First-principles data

O vacancy with 2 H atoms added near the interface between Si$_{4}$O$_{5}$N$_{2}$ and Si(001), 4.7 Å into the amorphous Si4O5N2 from interface 1; DFT-HSE06 (remark: one site in one model; the defect moves or rebonds away from this site; its rebonding leaves an atom further out short of a bond; its depth differs with its charge; not checked against measurements); binding energy (positive if bound) relative to 2 separate atoms of interstitial H 4.3 Å into the amorphous Si4O5N2 (Fermi level at the VBM of Si) 3.49 eV